First-principles data

Crystal, Symmetry, Functional, Remark, "E_mix (ref. GaP and AlP, both F-43m) [meV/atom]"
cubic ordered Al0.25Ga0.75P, "P-43m, #215", HSEsol, doubtful: it includes the strain energy of another functional's geometry, 2.486
tetragonal ordered Al0.5Ga0.5P, "P-4m2, #115", MS2, -, 0.619